Simulation summary

At the HSE level, Mg on Hf's site next to Ti on Hf's site in monoclinic HfO2 (P21/c) (charge -1, spin 1/2, about C1 symmetry, nucleus: Hf with 7 O at 2.05 to 2.23 Å, 2.23 Å from the atom with the most spin) (remark: this charge is never the stable one; the isotropic part lacks core polarization) shows a Hf-177 isotropic HFCC of -17.1 MHz and a dipolar ¹⁷⁷Hf hyperfine coupling constant T (A∥ = a_iso + 2T) of -0.57 MHz.
According to r2SCAN on HSE06 geometries, a nearest-neighbor Ga_Hf–V_O pair in HfZrO4 (HZO) (Pc, #7) (polar orthorhombic phase, Hf and Zr in alternate (001) planes, charge +2, spin 1/2, on the O site with 2 Hf and 1 Zr at a mean 2.11 Å, about C1 symmetry, nucleus: Hf with 7 O at 2.01 to 2.41 Å, 2.41 Å from the atom with the most spin) (remark: the isotropic part lacks core polarization) has a Hf-177 isotropic HFCC of -9.57 MHz and a dipolar ¹⁷⁷Hf hyperfine coupling constant T (A∥ = a_iso + 2T) of -0.68 MHz.